Calculated properties

HSE06 on r2SCAN geometries gives a Zn atom (bonded to 4 O; 3.28 Å from the defect) at an O vacancy with one H 4.1 Å away (charge -1; as H on metal; the missing O was bonded to 2 In and 2 Zn; the metals nearest to the vacant site are Zn at 1.6 Å, In at 1.8 Å, In at 2.5 Å, In at 3.1 Å and Zn at 3.3 Å) in amorphous In-Zn oxide (In:Zn = 1:1) (remark: such values missed their lab check; a learned potential made the glass; metals trap two of the electrons, and in HSE06 such forms are almost never as stable as charge +1) a C_Q(⁶⁷Zn) of 31.8 MHz.
rev-vdW-DF2 predicts that the reaction Ni(tmeda)Cl2* → Ni(CH3N(CH2)CH2CH2N(CH3)CH3)Cl2* + H* on Al/Ni-terminated NiAl(110) precovered with 7.3 CH3 per nm² (1.64 nm² cell, tmeda: tetramethylethylenediamine) (remark: this method missed its lab check on clean surfaces' barriers; further bonds break past the saddle) has a forward barrier Ea,fwd, referenced to the adsorbed reactant of 1.29 eV and an ETS(covered) − ETS(clean), both relative to the gas phase of 0.44 eV.
r2SCAN on HSE06 geometries predicts that the zinc–zinc complex (Zn_Ga–Zn_Ga) in GaN (charge -1, spin 1/2, about Cs symmetry, nucleus: Ga with 4 N at 1.93 to 1.96 Å, 4.91 Å from the atom with the most spin, mean of 2 alike) (remark: the isotropic part lacks core polarization; in a test radical the isotropic part was over 25% off the all-electron value) has a Fermi contact term for ⁶⁹Ga of -18.2 MHz and a ⁶⁹Ga anisotropic hyperfine parameter b (A∥ = a + 2b) of 2.65 MHz.
r2SCAN gives dissolved Cu in IrSi (Pnma) (rich limits set by the pure elements or spontaneous vacancies, ignoring other compounds) (remark: this method missed its lab check) an equilibrium activation energy Q for diffusion via Si vacancies in the Ir-rich limit, measured from its lowest-energy site of 2.87 eV and an activation energy for Si-vacancy-mediated diffusion at equilibrium under Si-rich conditions, referenced to the most stable site of 7.26 eV.
HSE06 on r2SCAN geometries predicts that an H atom (neighbours Ga at 1.59 Å (which has 4 O), Ga at 1.74 Å (3 O); nearest O at 2.39 and 2.49 Å) at an O vacancy holding one H (charge 0; as H on metal; the missing O was bonded to 1 In and 2 Ga; nearest metals Ga at 1.7 Å, Ga at 1.7 Å, Zn at 2.9 Å, In at 3.4 Å and Zn at 3.5 Å) in amorphous InGaZnO4 (cooled at 270 K/ps) (remark: not checked against measurements; a learned potential made the glass; this form is never the stable one in HSE06) has a Fermi contact term of the ¹H hyperfine interaction of 2.8 MHz, a principal value of A(¹H) with the smallest magnitude of 1.8 MHz, a ¹H HFCC (intermediate-magnitude principal component) of 2.1 MHz and a ¹H HFCC (largest-magnitude principal component) of 4.4 MHz.
r2SCAN predicts that an In atom (bonded to 5 O; 3.37 Å from the defect) at interstitial H (charge +1; as a hydroxyl; nearest metals Ga at 2.4 Å, In at 2.6 Å, In at 2.7 Å, In at 2.8 Å and In at 3.1 Å) in amorphous oxide of In and Ga in the atomic ratio 3:1 (remark: such values missed their lab check, which had only other elements; a learned potential made the glass) has a ¹¹⁵In NQCC (C_Q) of -353 MHz and a quadrupolar asymmetry parameter ηQ of 0.57.
PBEsol predicts that the band of the bend of CH bonded to two C and Ru (mixed with the C-C stretch of CH bonded to two C and Ru; the 4th highest in wavenumber of 7 such; 6 modes per cell) at the reacting site after the step RuCp2 → Ru(C5H5)* + C5H5* on pristine Ru(0001) slab (in-plane cell area of 1.0 nm²) (remark: not checked against measurements; the product may have lower forms) has an infrared intensity per cell for polarization perpendicular to the surface of 1.3 km/mol.
HSE06 on r2SCAN geometries predicts that an In atom (bonded to 6 O; 3.75 Å from the defect) at an O vacancy (charge +2; the missing O was bonded to 3 In and 1 Zn; nearest metals In at 2.2 Å, In at 2.4 Å, In at 2.4 Å, Zn at 2.9 Å and Ga at 3.5 Å) in amorphous In-Ga-Zn oxide (In:Ga:Zn = 2:1:1) (remark: such values missed their lab check, which had only other elements; a learned potential made the glass; includes a lasting rearrangement of the glass) has a ¹¹⁵In NQCC (C_Q) of 86 MHz.
r2SCAN+rVV10 predicts that a gain peak (mostly the symmetric Ge-H stretch of GeH3 bonded to Ge) in the infrared difference spectrum (after less before, reacting groups only, field normal to the surface, 20 cm-1 line width) of the step Ge2H6(g) → GeH3* + GeH3* (at two bonded surface atoms (bare Si and bare Ge)) on otherwise H-passivated (110) surface of Si (in-plane cell area of 1.3 nm²) (remark: the product may have lower forms) has a ν̃_harm of 2115 cm⁻¹.
r2SCAN + T-matrix and Boltzmann transport predicts that Fe on Ga's site in α-Ga2O3 (R-3c) (charge +2, 3 unpaired electrons, no free-carrier scattering, 1e20 defects/cm³, averaged over directions) (remark: this method missed its lab check on dopants that give free carriers; the defect's scattering is probably a little low; leaves out scattering by the defect's spin or reorientation) has a phonon thermal conductivity at 300 K with defect-induced force-constant changes but no mass difference of 14.8 W/m·K.
BEEF-vdW on rescaled rev-vdW-DF2 geometries predicts that inward diffusion of H at the Mo(111) surface (1.9 H atoms/nm², from its most stable site on the surface to that up to 2.15 Å deep) (remark: the same calculation in rev-vdW-DF2 missed its lab check; run without spin, though it may be magnetic) has an Ea (overall, without ZPE) of 1.51 eV.
r2SCAN gives C on O's site next to C on O's site in HfO2 (Pca21) (charge -1, at a 4-fold site of O, C1 symmetry, atom: one of the defect's two C, with 1 C and 4 Hf as neighbours) an Einstein wavenumber ν̃_E in the stiffest direction with the remaining atoms held fixed of 823 cm⁻¹, an Einstein wavenumber along the intermediate principal axis (all other atoms fixed) of 772 cm⁻¹ and a lowest principal Einstein frequency of the atom with the rest of the lattice held fixed of 435 cm⁻¹.
PBEsol predicts that a single palladium adatom on the (111) surface of TiN with a full monolayer of oxygen where the next nitrogen layer would be (no chemical reaction with the support) (remark: the same calculation in r2SCAN+rVV10 missed its lab check; an idealized termination) has an energy gain on adsorption of an isolated atom, E(slab) + E(free atom) − E(adatom/slab) of 1.77 eV.
HSE06 on r2SCAN geometries predicts that an O atom (bonded to 2 Ga and 1 Zn; 3.57 Å from the defect) at interstitial H (charge -1; as a hydroxyl; nearest metals Ga at 2.4 Å, Zn at 2.7 Å, Ga at 2.8 Å, Ga at 3.0 Å and Ga at 3.0 Å) in amorphous oxide of Ga and Zn in the atomic ratio 2:1 (remark: such values missed their lab check; a learned potential made the glass; metals trap two of the electrons) has a ¹⁷O quadrupole coupling constant (C_Q) of 4.67 MHz.
r2SCAN-D4//ωB97X-D3(BJ) gives the gas-phase dissociative electron attachment e⁻ + CrCp(CO)(NO) → CrCp(CO) + NO⁻ (remark: not checked against measurements) a thermochemical threshold Eth(0 K) of 2.15 eV.
HSE06 predicts that a Si vacancy near the interface of HfO2/SiO2 on Si(110) (6.5 Å into the Si from interface 4, the lower (110) face of Si against SiO2, at a site bonded to 4 Si, Fermi level at the VBM of Si, against Si) (remark: one site in one model; a nearby site is lower; a lower state of another sort isn't counted; not checked against measurements) has a defect formation energy in charge state +2 of 4.18 eV, a defect formation energy in charge state +1 of 4.01 eV, a defect formation energy in charge state -1 of 4.77 eV and a defect formation energy in charge state -2 of 5.65 eV.